Simulation summary

* orthorhombic Al₅Ag₂Ba in Immm: r2SCAN electronic DOS at the Fermi energy 0.30 per eV per atom
* orthorhombic FeLa₂C₄ in Ibam: r2SCAN electronic DOS at the Fermi energy 0.39 per eV per atom